Cr1 Ru2 Zn1 (#123), neutral Zn vacancy (VZn), 32-atom supercell by r²SCAN → DOS near EF (about ±0.4 eV) 0.846 states/eV per atom, spin polarization near EF 42.78 %, net spin magnetisation per cell 6.041 Bohr magnetons, highest spin moment of any atom 2.093 Bohr magnetons
Ti2MnFePt2Al2 (P-4m2), Ag substituting for Fe, 1 in 4 by PET-OMat-S (machine-learned potential) → energy of substitution 0.96 eV
W3B (Cmcm), (010) surface, 13.8 Å film by r²SCAN → surface energy per unit area 3.29 J m⁻²
Mg3 Pd2 Pt1 Zn3 (#189), neutral antisite Zn on the Pd sublattice (ZnPd), relative to the pure elements, supercell of 27 atoms by r²SCAN → energy of formation 1.18 eV
I1 K5 O2 Pd1 (#123), substitutional Ba on the K site (BaK) (14-fold site), 1 out of 20 by PBEsol → energy of substitution -0.71 eV
In2 Mg1 Rh3 (#123), substitutional Tl on the In site (TlIn), 1 out of 8 by OFR2 → DOS near EF (about ±0.4 eV) 0.299 states/eV per atom
Ir1 Mg1 Rh1 Ti1 (#216), neutral antisite Ti on the Ir sublattice (TiIr), 32-atom supercell by HSE06 → DOS near EF (about ±0.4 eV) 0.325 states/eV per atom
(10-10)-oriented Mg3 N2 surface (#194), slab thickness = 6.0 Å by PBEsol → ionization energy 3.43 eV
Pd3 Pt4 Ru1 (#139), neutral C in an interstitial position (C_i), 32-atom supercell by r²SCAN → maximum displacement of a host atom from its unrelaxed position 0.112 Å
Nb3 Sb2 Te5 (#217), substitutional P on the Te site (PTe) (4-fold site), 1 out of 20 by N12 (remark: doubtful: it includes the strain energy of another functional's geometry) → energy of substitution 1.23 eV
Ag1 Cu2 (#227), neutral Ag vacancy (VAg), 24-atom supercell by BEEF-vdW → DOS near EF (about ±0.4 eV) 0.304 states/eV per atom
Ge1 N4 Si2 (#11), substitutional Ga on the Si site (GaSi) (site 2 of 2), 25% Ga-doped by DD-r2SCANH → calculated largest energy gap near the Fermi level 4.333 eV, calculated HOMO-LUMO gap 0.000 eV